First-principles data

formula  case  theory  remark  result
layer of adsorbed NH$_2$ on aluminum-terminated NiAl (100)  1.0 nm² cell  optB88-vdW//rev-vdW-DF2  not checked against measurements; at best metastable in rev-vdW-DF2; a forced packing, past saturation  adsorbate formation energy averaged over the layer, 14.1 nm⁻², with chemical potentials set by NH$_3$(g) and H$_2$(g) -0.74 eV
GaMe3 adsorbed on bare amorphous Al2O3  coverage 0.90 per nm², reacted: split into GaC2H6 (on O) and CH3 (on Al), 1 Ga-C bond opened  HSE06-D3//r²SCAN+rVV10  not checked against measurements; one small patch, and a learned potential made the glass; other products may be lower  adsorption energy with surface reaction, referenced to the gas-phase molecule (exothermic negative) -2.37 eV
atomic Cl on CH$_3$-precovered (6.6 nm⁻²) Al/Co-terminated CoAl(110)  0.91 nm² cell  r²SCAN+rVV10//rev-vdW-DF2  the same calculation in rev-vdW-DF2 missed its lab check on clean surfaces; the slab's lower magnetic state isn't used  ΔE$_{ads}$ (negative for stable adsorption) -3.18 eV; adsorption energy relative to that on the clean surface (positive = destabilized) 0.81 eV
a shorted capacitor of tetragonal (P4mm) KNbO3 (001) between Au(001) electrodes  16 cation planes thick, ending in NbO2 below and KO above, fcc Au strained to fit the film, abrupt single-domain model, polarized toward the top interface, reached by spontaneous reversal from the opposite polarity, at the interface that the polarization points away from  r²SCAN+rVV10  not checked against measurements  interlayer spacing between the last cation layer of the film and the first electrode layer 2.95 Å; rumpling of the electrode's first atomic plane 0.11 Å; areal Bader charge density of the nearer half of the electrode -0.05 e/nm²; average net charge on the film's outermost oxygen atoms from Bader analysis -1.21 e; largest outward offset of the film's O from its terminal cation layer 0.22 Å